DFT results

HSE06 predicts that trigonal Mo₄S₃SeTe₄ (P3m1) (biaxial ε_∥ = +1.5%, (0001) plane) has a computed VBM–CBM gap of 0.00 eV. r²SCAN predicts that rhombohedral OsCl₂F₆ (R-3) (remark: doubtful: the average over energy may be far from the value at the Fermi level itself, and can even change the other way) has a mean density of states in a window of roughly ±0.2 eV centred on E_F of 0.790 states/eV per atom. GW (G0W0@PBEsol) gives orthorhombic GaNbF₈ (Cmmm) a computed minimum vertical band gap of 7.809 eV and a median optical excitation energy of 15.54 eV. PBEsol+DMFT predicts that hexagonal LuNi₅ (P6/mmm) (uniaxial [0001] strain of +3%, laterally clamped) has a long-time d-shell moment in the paramagnet (maximum over sites) of 0.195 μB, a maximum instantaneous local moment of a d shell of 1.035 μB and an effective mass enhancement of 1.832. mTASK predicts that trigonal GeBiTe₃ (P-31m) has a computed minimum vertical band gap of 1.050 eV. r²SCAN gives tetragonal Ca₃ScAu₄ (P4/mmm) (biaxial ε_∥ = -1.5%, (001) plane) an atomic volume of 22.1 Å^3/atom. HSE06+D3(BJ) gives 1T-tantalum(IV) sulfide a mean density of states in a window of roughly ±0.2 eV centred on E_F of 0.392 states/eV per atom and an average band velocity magnitude at E_F of 6.689 10⁵ m/s. PET-MAD-S 1.6 (machine-learned potential) gives monoclinic Na₄In₄Po₃Te (Cm) an enthalpy of formation of -0.64 eV per atom. HSE06 gives tetragonal CdHgOTe (P-4) (+1.5% (001) biaxial strain, out-of-plane dimension fixed) a computed VBM–CBM gap of 0.00 eV. LDA gives hexagonal Zr₆NiBi₂ (P-62m) a mean density of states in a window of roughly ±0.2 eV centred on E_F of 0.782 states/eV per atom. r²SCAN gives C2H4N2Se2 (P21/c) an electron effective mass of 1.10 m_0. r²SCAN predicts that tetragonal BaLaTi₂N₅ (P4/mmm) (+1% strain applied along the [001] axis) has an optical reflectivity at a wavelength of 589 nm of 21.34 %, a real part of the complex refractive index at 589 nm of 2.544, an optical constant k at λ = 589 nm of 0.614, a real part of the complex refractive index at 193 nm of 1.957 and an optical constant k at λ = 193 nm of 1.271. optPBE-vdW gives Fe2Pt3Pd2 (C2/m) (on the lattice of Fe2Pt3Ni2) a computed VBM–CBM gap of 0.00 eV. PET-OMat-S (machine-learned potential) gives CrOsCo4Al2 (R-3m) an enthalpy of formation of -0.17 eV per atom. r2SCAN+D3(BJ)-ATM gives monoclinic calcium pyroniobate (P2₁) a static ε_r of 34.0. Measurements on it find a static permittivity of 45 (monoclinic, constant strain, 33 component). LDA predicts that B11 TiAu (+0.8% strain applied along the [001] axis) has a mean density of states in a window of roughly ±0.2 eV centred on E_F of 0.497 states/eV per atom, an average band velocity magnitude at E_F of 4.118 10⁵ m/s, a total energy per atom referenced to zero strain of 0.321 meV per atom and a uniaxial normal stress (compression negative) of 0.962 GPa.